DFT results

| crystal | space group | system | method | result |
|---|---|---|---|---|
| Nb₂C | Pnnm, orthorhombic | dilute Cu solute | r2SCAN meta-GGA | E_sol(Cu) 2.63 eV; solution energy of Cu referenced to its chemical potential at saturation 2.63 eV; Cu impurity relaxation volume Ω_rel -3.4 Å^3; excess of the dissolution enthalpy at saturation over its element-referenced value 0.00 eV |
| CuBe₂AlTe₄ | Pmn2₁, orthorhombic | - | r2SCAN+rVV10 | formation enthalpy -0.4 eV per atom |
| Na₂Ba₉Sn₃O₄ | Cmmm, orthorhombic | - | r2SCAN+rVV10 | shear modulus μ 24 GPa; E-modulus 60 GPa |
| Ta₂Sb | P4/nmm, tetragonal | - | r2SCAN+rVV10 | V/N 21 Å³ per atom |